Simulation summary

Q: What does GW (G0W0@r²SCAN) give for Ga15SeN16 (R3m)?
A: The computed largest gap near E_F is 1.337 eV and the computed energy gap between occupied and unoccupied states is 1.337 eV.

Q: What does r2SCAN give for the (110) TaFe4Al3 surface (P4/mmm) (6.2 Å thick)?
A: The electronic DOS in a window of about ±0.2 eV centered on the Fermi energy is 0.735 states/eV per atom, the spin polarization around the Fermi energy is -33.27 % and the largest on-site spin moment is 2.772 μ_B.

Q: What does PBEsol give for a neutral Sb-on-Ge antisite (Sb_Ge) in GaGeSb (P-3m1) (24-atom supercell, elemental reference states)?
A: The E_f is 0.6 eV.

Q: What does PBEsol give for the (11-20) MgIr2Zn6 surface (R-3m) (14.6 Å thick)?
A: The electron work function is 4.1 eV.

Task: estimate the MACE-MPA-0 (machine-learned potential) result for the (100) Y2Ni2Ga surface (Immm) (8.3 Å thick).
Answer: γ_surf 1.2 J m-2

Task: estimate the HSEsol result for the (100) SrAc2S2H4 surface (I4/mmm) (6.2 Å thick).
Answer: conduction band minimum below the vacuum level 2.6 eV

Task: estimate the PBEsol result for the (100) NaNiO2 surface (Pmmn) (11.2 Å thick).
Answer: computed VBM–CBM gap 0.0 eV

Task: estimate the HSE06 result for Ti substituting for Sn (Ti_Sn) in stannite-type Ag2ZnSnS4 (1 in every 4 substituted).
Answer: substitution energy E_sub -2.5 eV

Q: What does LDA give for a neutral Ga-site vacancy (V_Ga) (site 2 of 2) in MgGa2SnN4 (Pm) (32-atom supercell, elemental reference states) (remark: doubtful: it includes the strain energy of another functional's geometry)?
A: The E_f is 7.8 eV.

Q: What does HSE06 give for the (100) surface of Sc4Ge2O (I4/mmm) (6.2 Å film)?
A: The electronic DOS in a window of about ±0.2 eV centered on the Fermi energy is 0.552 states/eV per atom.

Q: What does HSE06 give for Al2MoO6 (P4_2/mnm)?
A: The computed largest gap near E_F is 2.317 eV and the computed energy gap between occupied and unoccupied states is 2.317 eV.

Q: What does LDA give for GaBNP (Pmc21)?
A: The computed largest gap near E_F is 0.358 eV and the computed energy gap between occupied and unoccupied states is 0.358 eV.